First-principles data

KCr4O8 [I4/m] / r2SCAN+rVV10 / density of states within about 0.4 eV of the Fermi level 0.288 states/eV per atom / spin polarisation near the Fermi level 100 % / largest spin moment on one atom 2.068 μB
Zr6NO [R-3], neutral N vacancy, 32-atom cell / DFT-PBEsol / density of states within about 0.4 eV of the Fermi level 0.711 states/eV per atom
Ca-La-Rh-Sn compound CaLa3Rh4Sn8 [Cm, no. 8] / hybrid DFT (HSE06) / density of states within about 0.4 eV of the Fermi level 0.323 states/eV per atom / energy of mixing from CaRhSn2 and LaRhSn2 in the Cmcm structure -0.348 meV/atom
V2CS [R-3m, no. 166], Se substituting for S, 1 out of 7 / DFT (LDA) / density of states within about 0.4 eV of the Fermi level 0.703 states/eV per atom
BiSc4AsSe2 [P2/m, no. 10], neutral vacancy on the As sublattice, supercell size: 32 atoms / DFT (r2SCAN) / density of states within about 0.4 eV of the Fermi level 0.504 states/eV per atom
Cu4Te2S [P21/m, no. 11], neutral vacancy on the Cu sublattice (site 2 of 3), supercell size: 28 atoms / hybrid DFT (HSE06) / density of states within about 0.4 eV of the Fermi level 0.383 states/eV per atom
La-Pd-Zn compound La6Pd13Zn4 [Im-3m, no. 229], Co substituting for Pd (6-fold site), 1 out of 26 / DFT (r2SCAN) / density of states within about 0.4 eV of the Fermi level 0.387 states/eV per atom
Mg-W-Pt compound MgWPt2 [P4/mmm, no. 123], Pb substituting for Mg, 1 out of 8 / DFT (r2SCAN) / density of states within about 0.4 eV of the Fermi level 0.495 states/eV per atom
Sr-Pd-In compound SrPd4In [F-43m, no. 216] / WC / density of states within about 0.4 eV of the Fermi level 0.451 states/eV per atom
Rh-Au-Zn compound Rh3AuZn4 [Pmmm, no. 47], Li substituting for Zn (next to 4 Au and 4 Rh), 1 out of 16 / WC / density of states within about 0.4 eV of the Fermi level 0.422 states/eV per atom
ordered Hf0.6Zr0.4Se1.2Te0.8 [P3m1, no. 156] / HSEsol / density of states within about 0.4 eV of the Fermi level 0.161 states/eV per atom
Y3CuO [Cmcm], neutral O vacancy, 30-atom cell / BEEF-vdW / density of states within about 0.4 eV of the Fermi level 0.864 states/eV per atom
Hf4SeS [Amm2] / MS-B86bl / density of states within about 0.4 eV of the Fermi level 0.437 states/eV per atom
GaAl3CoRuSc3 [P-6, no. 174] / DFT-PBEsol / density of states within about 0.4 eV of the Fermi level 0.576 states/eV per atom / energy of mixing from Sc3RuCoGa4 and Sc3RuCoAl4 in the P-6 structure -36.84 meV/atom
lanthanum silver silicide (LaAg2Si2) [I4/mmm, no. 139], Ga substituting for Si, 1 out of 10 / DFT (r2SCAN) / density of states within about 0.4 eV of the Fermi level 0.275 states/eV per atom
Ir-Cu-Zn compound Ir2CuZn5 [I4/mmm, no. 139] / hybrid DFT (HSE06) (remark: doubtful) / density of states within about 0.4 eV of the Fermi level 0.263 states/eV per atom
strontium zinc gallium germanide (Sr2ZnGa4Ge3) [P-4m2, no. 115] / SOGGA11 / density of states within about 0.4 eV of the Fermi level 0.271 states/eV per atom
hafnium boride (HfB12) [Fm-3m, no. 225] / r2SCAN+rVV10 / density of states within about 0.4 eV of the Fermi level 0.097 states/eV per atom
calcium gold germanide (Ca4Au2Ge) [R-3m, no. 166], Na substituting for Ca (5-fold site), x_Na = 6.25% / hybrid DFT (HSE06) / density of states within about 0.4 eV of the Fermi level 0.295 states/eV per atom
tantalum niobium vanadium carbide (TaNb4VC3) [P3m1, no. 156], O substituting for C (next to 3 Nb and 3 V), 1 out of 12 / DFT-PBEsol / density of states within about 0.4 eV of the Fermi level 0.480 states/eV per atom
lanthanum iridium oxide (LaIr2O6) [P-31m, no. 162] / DFT (r2SCAN) / density of states within about 0.4 eV of the Fermi level 0.432 states/eV per atom / spin polarisation near the Fermi level -39.24 % / largest spin moment on one atom 0.739 μB
NbZrCN [P3m1, no. 156] / DFT-PBEsol / density of states within about 0.4 eV of the Fermi level 0.230 states/eV per atom
InGeGaTe3 [P3m1], Si substituting for Ga, 1 in 4 / DFT (r2SCAN) (remark: doubtful) / density of states within about 0.4 eV of the Fermi level 0.329 states/eV per atom
MgCu2O3 [Pmmn], P substituting for Mg, 25% P / OFR2 / density of states within about 0.4 eV of the Fermi level 0.491 states/eV per atom